First-principles data

Within r2SCAN+rVV10, Pb-alloyed SrTiO3 perovskite with 6 Pb on the Sr sublattice per 8 formula units (one quasi-random cell, stress-free) (remark: not checked against measurements) is found to have a total energy minus the combined energy of 0.25 SrTiO3 and 0.75 PbTiO3, each in the perovskite structure of 17.7 meV per formula unit.